compound; symmetry; functional; mean electron mass [m_e]
Ca₂S₃TeTh; Amm2; r2SCAN+D3(BJ)-ATM; 0.52